At the PBE0-D3(BJ) level, gaseous [MgI2]2 shows a shortest Mg-I bond length (center to ligand) of 2.540 angstrom, an upper end of the range of central Mg to ligand I distances of 2.723 angstrom, an IAO partial charge of the central Mg atom of 1.40 e, a Bader charge of the central Mg atom of 1.62 e and a M···M distance (M = central atom) of 3.519 angstrom.